Simulation summary

Q: What does HSE give for a nearest-neighbor C_O–Zn_Al pair in alpha-alumina [R-3c] (global-minimum configuration found for each charge state) (remark: the supercell may bias an open shell's anisotropy; not checked against measurements)?
A: The change in formation energy per unit tensile biaxial strain in the (001) plane for charge state +2 with the Fermi level at the valence band maximum is -161 meV/%, the lowest slope of formation energy vs. tensile strain among defect orientations, uniaxial stress along [100], charge +2, Fermi level at the valence band maximum is -146 meV/% and the max ∂E_form/∂ε for [100] uniaxial stress, tension positive, maximum taken over orientations, charge state q = +2, εF = VBM is 31 meV/%.

Task: estimate the HSE result for a nearest-neighbor Ge_Zr–Si_Zr pair in monoclinic zirconia (global-minimum configuration found for each charge state) (remark: the supercell may bias an open shell's anisotropy; not checked against measurements).
Answer: change in formation energy per unit tensile biaxial strain in the (001) plane for charge state +1 with the Fermi level at the valence band maximum 198 meV/% and ∂E_form/∂ε for [100] uniaxial loading with free lateral relaxation, tensile strain positive, charge +1, Fermi energy at the VBM 30 meV/%

Q: What does HSE give for Si on Hf's site next to Ta on Hf's site in HfO2 [Pca21] (in its lowest form at each charge) (remark: the supercell may bias an open shell's anisotropy; not checked against measurements)?
A: The change in formation energy per unit tensile biaxial strain in the (001) plane for charge state -2 with the Fermi level at the valence band maximum is -173 meV/% and the ∂E_form/∂ε for [100] uniaxial loading with free lateral relaxation, tensile strain positive, charge -2, Fermi energy at the VBM is -11 meV/%.

Q: What does DD-r2SCAN give for La on Zr's site next to a vacancy of O in HfZrO4 [Pc] (an ordered alloy, in its lowest form at each charge) (remark: the supercell may bias an open shell's anisotropy; not checked against measurements)?
A: The dE_f/dε for biaxial strain in the (001) plane, tension positive, q = 0 is -144 meV/% and the strain coefficient of the formation energy for uniaxial stress along [100], tension positive, charge state q = 0 is -45 meV/%.

Q: What does HSE give for a nearest-neighbor Be_Ga–Li_Ga pair in beta-gallium oxide (global-minimum configuration found for each charge state) (remark: the supercell may bias an open shell's anisotropy; not checked against measurements)?
A: The change in formation energy per unit tensile biaxial strain in the (001) plane for charge state -2 with the Fermi level at the valence band maximum is 4 meV/% and the ∂E_form/∂ε for [100] uniaxial loading with free lateral relaxation, tensile strain positive, charge -2, Fermi energy at the VBM is -20 meV/%.